Calculated properties

| Formula | Symmetry | Case | Functional | Cell volume per atom [Å3/atom] |
|---|---|---|---|---|
| Sc3ZnAl2 | P4/mmm, tetragonal | ε_biax = -1.5% in the (110) plane | GGA-PBEsol | 18 |